Calculated properties

Q: What does DFT-r2SCAN give for Nb3N2 [R-3c]?
A: The ρλ figure of merit along the worst transport axis is 13.9 ×10⁻¹⁶ Ω m².

Task: estimate the DFT-r2SCAN result for Ti4MnCo3 [P4/mmm].
Answer: ρλ figure of merit along the worst transport axis 18.1 ×10⁻¹⁶ Ω m² and current spin polarization 47 %

Task: estimate the DFT-r2SCAN result for SmIr2Si2 [P4/nmm].
Answer: ρλ figure of merit along the worst transport axis 34.4 ×10⁻¹⁶ Ω m²

Q: What does r2SCAN+rVV10 give for La2Al2I [P6_3/mmc]?
A: The ρλ figure of merit along the worst transport axis is 137 ×10⁻¹⁶ Ω m².

Q: What does DFT-r2SCAN give for W2Rh9Pt [P4/mmm]?
A: The ρλ figure of merit along the worst transport axis is 14.4 ×10⁻¹⁶ Ω m².

Q: What does DFT-r2SCAN give for Ba6PdAg [R-3]?
A: The ρλ figure of merit along the worst transport axis is 59.2 ×10⁻¹⁶ Ω m².

Q: What does DFT-r2SCAN give for MgAgIn [P-62m]?
A: The ρλ figure of merit along the worst transport axis is 15.7 ×10⁻¹⁶ Ω m².

Task: estimate the r2SCAN+rVV10 result for La5ScSe6 [C2/m].
Answer: ρλ figure of merit along the worst transport axis 15.3 ×10⁻¹⁶ Ω m²

Task: estimate the DFT-r2SCAN result for TaV5Ga6 [P2/m].
Answer: ρλ figure of merit along the worst transport axis 24.1 ×10⁻¹⁶ Ω m²

Task: estimate the DFT-r2SCAN result for Y6CO2N3 [C2/m].
Answer: ρλ figure of merit along the worst transport axis 29.9 ×10⁻¹⁶ Ω m²

Task: estimate the DFT-r2SCAN result for Mn8Si [Fmm2].
Answer: ρλ figure of merit along the worst transport axis 16.1 ×10⁻¹⁶ Ω m² and current spin polarization 3 %

Q: What does DFT-r2SCAN give for V2InC [R-3m]?
A: The ρλ figure of merit along the worst transport axis is 17.6 ×10⁻¹⁶ Ω m².

Task: estimate the DFT-r2SCAN result for Sc4Ru3Cu [P4/mmm].
Answer: ρλ figure of merit along the worst transport axis 13.0 ×10⁻¹⁶ Ω m²

Q: What does DFT-r2SCAN give for ScRhGa2 [Cmcm]?
A: The ρλ figure of merit along the worst transport axis is 12.8 ×10⁻¹⁶ Ω m².

Q: What does r2SCAN+rVV10 give for PrAgSb2 [P4/nmm]?
A: The ρλ figure of merit along the worst transport axis is 122 ×10⁻¹⁶ Ω m².

Q: What does DFT-r2SCAN give for Nb6RhC4 [Cmcm]?
A: The ρλ figure of merit along the worst transport axis is 37.7 ×10⁻¹⁶ Ω m².